Simulation summary

Calculations on a Ga atom (bonded to 4 N at 1.84 to 1.97 Å; 1.8 Å from the defect's centre; 1.5 Å into the Al0.25Ga0.75N from the interface at the N face (000-1) of Al0.25Ga0.75N) at an N dangling bond (backed by three Ga) (charge -1; 1.0 Å into the Al0.25Ga0.75N from the interface at the N face (000-1) of Al0.25Ga0.75N) in a stack of Si3N4 on the polar planes of Al0.25Ga0.75N with r2SCAN ΔSCF on HSE06 geometries (remark: atoms' shifts narrowly missed their lab check; one small model of the interface) yield a Ga 2p binding energy shift with respect to the same atom without the defect of -0.95 eV.
Calculations on a Ga atom (with a share of the trapped electrons; neighbours O at 1.89, 1.90 and 1.90 Å; nearest metal Zn at 2.42 Å; 1.62 Å from the defect) at an O vacancy (charge 0; the missing O was bonded to 1 Ga and 3 Zn; nearest metals Zn at 1.6 Å, Ga at 1.6 Å, Zn at 2.4 Å, Zn at 2.4 Å and Ga at 3.2 Å) in amorphous Ga-Zn oxide (Ga:Zn = 1:5) with HSE06 ΔSCF on r2SCAN geometries (remark: not checked against measurements; a learned potential made the glass) yield a gallium 2p core-level binding energy minus its mean value in the film without defects of -0.37 eV.
With HSE06 ΔSCF on r2SCAN geometries, we obtain for a Ga atom (with a share of the trapped electrons; neighbours O at 1.84, 1.86 and 1.89 Å; nearest metal Ga at 2.83 Å; 1.71 Å from the defect) at an O vacancy (charge 0; the missing O was bonded to 2 Ga and 1 Zn; nearest metals Zn at 1.6 Å, Ga at 1.7 Å, Ga at 1.7 Å, Ga at 3.2 Å and Ga at 3.7 Å) in amorphous Ga-Zn oxide (Ga:Zn = 5:1) (remark: not checked against measurements; a learned potential made the glass) a gallium 2p core-level binding energy minus its mean value in the film without defects of 0.02 eV.
Calculations on a Ga atom (neighbours O at 1.81, 1.82, 1.85 and 1.87 Å; nearest metal Ga at 3.14 Å; 2.42 Å from the defect) at interstitial H (charge +1; as a hydroxyl; nearest metals Ga at 2.4 Å, Ga at 2.5 Å, In at 3.0 Å, Ga at 3.2 Å and Ga at 3.3 Å) in amorphous oxide of In and Ga in the atomic ratio 1:2 with r2SCAN ΔSCF (remark: not checked against measurements; a learned potential made the glass; includes a lasting rearrangement of the glass; without the cell's charged background, about 0.2 eV higher per unit of positive charge) yield a gallium 2p core-level binding energy minus its mean value in the film without defects of 0.21 eV.
Calculations on a Ga atom (with a share of the trapped electrons; neighbours O at 1.80, 1.85 and 1.86 Å; nearest metal In at 2.63 Å; 3.66 Å from the defect) at interstitial H (charge -1; as a hydroxyl; nearest metals In at 2.6 Å, In at 2.6 Å, In at 2.6 Å, Ga at 2.8 Å and In at 2.9 Å) in amorphous oxide of In and Ga in the atomic ratio 2:1 with r2SCAN ΔSCF (remark: not checked against measurements; a learned potential made the glass; it may ionize in a larger cell; metals trap two of the electrons, and in HSE06 such forms are almost never as stable as charge +1; without the cell's charged background, about 0.2 eV higher per unit of positive charge) yield a gallium 2p core-level binding energy minus its mean value in the film without defects of -0.56 eV.
Calculations on a Ga atom (with a share of the trapped electrons; neighbours O at 1.85, 1.86 and 1.93 Å; nearest metal Ga at 2.37 Å; 2.02 Å from the defect) at an O vacancy (charge 0; the missing O was bonded to 2 Ga and 1 Zn; nearest metals Ga at 1.0 Å, Ga at 2.0 Å, Zn at 2.4 Å, Zn at 3.1 Å and Zn at 3.6 Å) in amorphous In-Ga-Zn oxide (In:Ga:Zn = 1:3:6) with LAK ΔSCF on r2SCAN geometries (remark: not checked against measurements; a learned potential made the glass) yield a gallium 2p core-level binding energy minus its mean value in the film without defects of -0.60 eV.
Calculations on a Ga atom (with a share of the trapped electrons; neighbours O at 1.89, 1.91 and 1.94 Å; nearest metal Ga at 2.41 Å; 4.45 Å from the defect) at interstitial H (charge -1; as a hydroxyl; nearest metals Ga at 2.3 Å, Ga at 2.5 Å, Ga at 2.6 Å, Ga at 2.7 Å and Ga at 2.7 Å) in amorphous In-Ga oxide (In:Ga = 1:5) with LAK ΔSCF on r2SCAN geometries (remark: not checked against measurements; a learned potential made the glass; metals trap two of the electrons, and in HSE06 such forms are almost never as stable as charge +1; includes a lasting rearrangement of the glass; without the cell's charged background, about 0.2 eV higher per unit of positive charge) yield a gallium 2p core-level binding energy minus its mean value in the film without defects of -0.68 eV.
With r2SCAN ΔSCF on HSE06 geometries, we obtain for a Ga atom (bonded to 4 N at 1.89 to 2.33 Å and 1 H at 1.94 Å; bonded to the added H; 4.3 Å into the Al0.25Ga0.75N from the interface at the N face (000-1) of GaN) at interstitial H (charge +1; 2.3 Å into the Al0.25Ga0.75N from the interface at the N face (000-1) of GaN) in a stack of pseudomorphic Al0.25Ga0.75N on GaN(0001) (remark: atoms' shifts narrowly missed their lab check; one small model of the interface; the alloy is an ordered stand-in; includes this model's interface dipole) a Ga 2p core-level shift relative to the mean binding energy inside defect-free GaN of 1.16 eV.